Simulation summary

| Compound | Space group | System | Functional | Calculated band gap [eV] | experiment |
|---|---|---|---|---|---|
| MoSi₃C₄ | Cm | -1% strain applied along the [001] axis | GFN1-xTB (tight binding) | 0.00 | - |
| InAuAl₂P₄ | Pmm2 | -0.8% strain applied along the [010] axis | PBEsol | 0.00 | - |
| zincblende Si₀.₅Ge₀.₅ | F-43m | P = 4 GPa | PBE | 0.51 | Si0.5Ge0.5 (alloy, amorphous): optical gap = 1.43 eV (film, hydrogenated a-Si,Ge:H, about 50 at.% Ge, magnetron sputtered, Tauc plot) |
| SnGeSi₁₀ | Cm | (001) in-plane biaxial strain of +1.2% | PBEsol | 0.27 | - |
| ordered Hf₀.₇₅Zr₀.₂₅O₂ | Cmmm | - | HSE06@PBE | 5.42 | - |
| NiAgAl₃ | P3m1 | (0001) in-plane biaxial strain of +3.6% | LDA | 0.00 | - |
| GaScSi₂O₇ | C2 | - | HSE06 | 5.85 | - |
| ScInN2 | C2/m | - | PBEsol | 1.23 | - |
| In6WO12 | R-3 | - | HSE06@PBE | 3.63 | - |
| HfZrO₃Se | Pmm2 | - | vdW-DF-C09 | 0.98 | - |
| VNbN₂ | P3m1 | P = 1.5 GPa | revPBE | 0.00 | - |
| InAl₂F₉ | P4/mmm | - | PBEsol | 4.45 | - |